First-principles data

Compound; Space group; System; Method; Remark; Smallest-magnitude principal component of the carbon-13 HFC tensor [MHz]; Principal ¹³C hyperfine coupling constant of intermediate magnitude [MHz]; ¹³C hyperfine principal value Azz (largest in magnitude) [MHz]; Core spin-polarisation contribution to the ¹³C Fermi contact term [MHz]
C; Fd-3m; Cd on C's site, charge 0, spin 1, about C3v symmetry, nucleus: C with 4 C at 1.52 to 1.55 Å, 2.29 Å from the atom with the most spin, mean of 6 alike; DFT-HSE06; -; 13.1; 13.2; 20.2; -2.10
4H-SiC; -; complex of a substitutional sulfur impurity at the carbon site and a substitutional gallium impurity at the silicon site, 4H polytype, charge 0, spin 1/2, on the hexagonal site of C and the hexagonal site of Si, about C1 symmetry, nucleus: C with 4 Si at 1.87 to 1.90 Å, 4.52 Å from the atom with the most spin; DFT-HSE06; "may not be the lowest state of this charge; the cell is far too small for this state; sensitive to the k-mesh; rough, as it's sensitive to the k-mesh"; 34.8; 35.4; 36.9; 0.69